Simulation summary

[r2SCAN+rVV10] Ba2InTeS5 (Cmc21): states at the Fermi level per eV per atom of its element (Ba 5d) = 0.021, states at the Fermi level per eV per atom of its element (In 5s) = 0.001, states at the Fermi level per eV per atom of its element (In 5p) = 0.004, states at the Fermi level per eV per atom of its element (Te 5s) = 0.003, states at the Fermi level per eV per atom of its element (Te 5p) = 0.29, states at the Fermi level per eV per atom of its element (S 3p) = 0.041
[r2SCAN meta-GGA] FeNi6Sn (P-6m2): energy of formation = -0.06 eV per atom
[r2SCAN+rVV10] C14H10N6S4Zn (P21212): energy of formation = 0.01 eV per atom
[r2SCAN meta-GGA] Sc3GaB4 (Pmmm): mean Bader basin volume (Sc) = 10.1 Å³, mean Bader basin volume (Ga) = 21.2 Å³, mean Bader basin volume (B) = 11.2 Å³
[r2SCAN+rVV10 shifted to the HSE06 gap] MgSnSb2 (I-42d): refractive index at 589 nm (across c) = 3.75, refractive index at 589 nm (along c) = 3.45
[r2SCAN meta-GGA] HfCrZn11 (C2/m): mean Bader basin volume (Hf) = 16.9 Å³, mean Bader basin volume (Cr) = 12.4 Å³, mean Bader basin volume (Zn) = 14.7 Å³
[r2SCAN+rVV10 shifted to the HSE06 gap] C5H9NO (P21/c): refractive index at long wavelengths = 1.63, electronic permittivity = 2.65, refractive index at 589 nm = 1.64, birefringence at long wavelengths = 0.169, birefringence at 589 nm = 0.183, Abbe number = 55
[r2SCAN+rVV10] Pr(NO3)3·6H2O (P-1): nearest neighbours (H–O) = 0.97 Å, nearest neighbours (N–O) = 1.22 Å, nearest neighbours (Pr–O) = 2.43 Å
[r2SCAN meta-GGA] NiPdAu (P4/nmm): site moments (Ni) = 0.90 μB, site moments (Pd) = 0.17 μB
[r2SCAN meta-GGA] Ni4SbAs (Imma): interband ε2 (3 eV) = 11, interband ε2 (5 eV) = 10
[r2SCAN+rVV10] Pr3AlN (Pm-3m) (remark: metallic, and in good metals electrons carry most of the heat): bulk over shear modulus = 1.44, longitudinal sound speed = 5.06 km/s, transverse sound speed = 3.04 km/s, mean sound speed = 3.36 km/s, Debye temperature = 341 K, minimum lattice thermal conductivity = 0.72 W/(m K)
[r2SCAN+U] CsCoF6 (C2/m): electrons per atom (filled shells, Cs 5p) = 6.0, band centre from the valence band top (filled shells, Cs 5p) = -3.51 eV, electrons per atom (filled shells, Co 3d) = 6.5, band centre from the valence band top (filled shells, Co 3d) = -4.71 eV, electrons per atom (filled shells, F 2p) = 5.5, band centre from the valence band top (filled shells, F 2p) = -1.69 eV
[r2SCAN meta-GGA] Au3Zn8 (C2/m): plasma frequency = 6.90 eV, rms Fermi velocity = 12.7 ×10⁵ m/s, resistivity times mean free path = 13.8 ×10⁻¹⁶ Ω m², lowest plasma frequency = 5.95 eV, highest plasma frequency = 7.48 eV, resistivity times mean free path along best axis = 12.3 ×10⁻¹⁶ Ω m²
[r2SCAN with spin–orbit coupling] Cs2CeIn2As4 (C2/m): r2SCAN gap with the coupling = 0.58 eV
[r2SCAN meta-GGA] Au14GaGe (Amm2): states at the Fermi level = 0.25 per eV per atom
[r2SCAN meta-GGA] Ti2CoB2 (Cmmm): reflectance (450 nm) = 53 %, reflectance (550 nm) = 49 %, reflectance (633 nm) = 47 %, reflectance (650 nm) = 47 %
[r2SCAN meta-GGA] Ca4Pd3Zn (Pmm2): resistivity times mean free path along worst axis = 28.0 ×10⁻¹⁶ Ω m²
[r2SCAN+rVV10] ZnIn2Se3S (P1): quadrupole coupling size (S) = 14.9 MHz, highest NQR line (S) = 7.62 MHz
[r2SCAN+rVV10 shifted to the HSE06 gap] GdHIBr (P63mc): refractive index at 589 nm (across c) = 2.22, refractive index at 589 nm (along c) = 2.17
[HSE06 hybrid DFT] NiPt2 (Pnma): theoretical band gap = 0.00 eV
[r2SCAN+rVV10 shifted to the HSE06 gap] KLiY2Se4 (Cmcm): theoretical onset above band gap = 0.47 eV, onset of direct absorption at 10 per μm = 3.49 eV, direct absorption at 589 nm = 0.00 per μm, efficiency of an ideal solar cell 0.5 μm thick by direct absorption = 6.6 %
[r2SCAN+U] BaMnP2O7 (P21/c): elastic constant (C11) = 103 GPa, elastic constant (C12) = 48.4 GPa, elastic constant (C13) = 40.9 GPa, elastic constant (C22) = 123 GPa, elastic constant (C23) = 38.3 GPa, elastic constant (C33) = 80.8 GPa
[r2SCAN meta-GGA] Y4SnAsS2 (Imma): band centre from the Fermi level (filled shells, As 4s) = -11.17 eV, electrons per atom (filled shells, As 4p) = 4.0, band centre from the Fermi level (filled shells, As 4p) = -3.08 eV, electrons per atom (filled shells, S 3p) = 4.7, band centre from the Fermi level (filled shells, S 3p) = -5.04 eV
[HSE06 hybrid DFT] CsRbFe2Cl8 (C2/m): sizes of the largest moments within atomic spheres (Fe) = 3.94 μB, sizes of the largest moments within atomic spheres (Cl) = 0.14 μB